Simulation summary

With PBE, we obtain for Ti6ZrN7 (R-3m, #166) (+1.5% [1-100] uniaxial strain, lateral dimensions fixed) a density of states N(E) averaged over approximately EF ± 0.4 eV of 0.428 states/eV per atom, an E_strained − E_unstrained of 3.189 meV per atom and a longitudinal stress in uniaxial tension (+) or compression (−) of 6.918 GPa. Calculations on Pd8SiGe3 (P-6m2, #187) (in the Ni8SiGe3 lattice) with LAK yield a theoretical band gap Eg of 0.00 eV. With Stillinger-Weber (force field), we obtain for Cd2SeTe (R3m) (+1% biaxial strain in the (0001) plane) (remark: without LO-TO splitting) a highest Γ-point phonon frequency of 238 cm⁻¹. With PBEsol, we obtain for red lead (Pb3O4) a unit cell dimension a of 8.825 Å, a c-axis length of 6.659 Å, a D_calc of 8.781 g/cm3, an average nearest-neighbour interatomic distance of 2.189 Å, a minimum first-shell distance around O of 2.148 Å and a longest O–neighbour distance in the first coordination sphere of 2.339 Å. In experiments on it, a = 8.788, c = 6.551 Å and the density is 9.1 g/cm³ (minium, given as specific gravity). Calculations on Sn2HgPb2Te5 (P4mm, #99) ((001)-plane biaxial strain: +2%, cell clamped out of plane) with r2SCAN yield an average nearest-neighbour interatomic distance of 3.112 Å, a minimum first-shell distance around Hg of 2.917 Å and a longest Hg–neighbour distance in the first coordination sphere of 3.226 Å. Calculations on Nb2TaB2 (P4/mbm, #127) with LDA yield a density of states N(E) averaged over approximately EF ± 0.2 eV of 0.275 states/eV per atom. With PET-OMat-S (machine-learned potential), we obtain for Ti4CN3 (Cmmm, #65) a volume of 9.8 A^3/atom. With PBEsol, we obtain for Pt2GeSi (Pmn21) (+1.5% uniaxial strain along [010], other dimensions held) a density of states N(E) averaged over approximately EF ± 0.2 eV of 0.238 states/eV per atom, an E_strained − E_unstrained of 2.500 meV per atom and a longitudinal stress in uniaxial tension (+) or compression (−) of 3.429 GPa.